{"formula": "subsurface O migration toward the (111) surface of Rh", "case": "most weakly bound atom of a 5.3 atoms/nm² O adlayer (3 per cell), the rest remaining adsorbed, from its most stable site at a depth of 2.15–4.3 Å to its most stable subsurface site within 2.15 Å of the surface", "xc": "BEEF-vdW on rescaled rev-vdW-DF2 geometries", "remark": "not checked against measurements; not the effective barrier, as the route passes a lower minimum that would trap the atom", "ETS − EIS without zero-point energy [eV]": 1.43}
{"formula": "diffusion of subsurface N toward the Al/Ni-terminated NiAl(110) surface", "case": "subsurface (up to 2.15 Å deep) → surface, most stable site of each, for the weakest-bound N at 10.0 atoms/nm² (7/cell), others still adsorbed", "xc": "RPBE on rescaled rev-vdW-DF2 geometries", "remark": "not checked against measurements; the layer reconstructs the surface, and other reconstructions may be lower; not the effective barrier, as the route passes a lower minimum that would trap the atom", "ETS − EIS without zero-point energy [eV]": 0.94}
{"formula": "outward diffusion of S at the Si-terminated CoSi2(111) surface", "case": "2.0 S atoms/nm², from its most stable site up to 2.58 Å deep to that on the surface", "xc": "BEEF-vdW on rescaled rev-vdW-DF2 geometries", "remark": "not checked against measurements; the thin clean slab is slightly more stable with its upper planes slid; metastable, as a structure with a displaced host atom lies over 1 eV lower; a lower route may have been missed; the saddle leads to a state with a displaced host atom; not the effective barrier, as the route passes a lower minimum that would trap the atom", "ETS − EIS without zero-point energy [eV]": 0.09}
{"formula": "penetration of atomic oxygen into the silicon-terminated (10-12) surface of TaSi2", "case": "weakest-bound O_ads of 5 per cell (4.9 atoms nm⁻²), starting in the first 2.15 Å below the surface and ending 2.15–4.3 Å below it, both at minimum-energy sites, coadsorbates staying on the surface", "xc": "BEEF-vdW on rescaled rev-vdW-DF2 geometries", "remark": "not checked against measurements; not the effective barrier, as the route passes a lower minimum that would trap the atom", "ETS − EIS without zero-point energy [eV]": 2.46}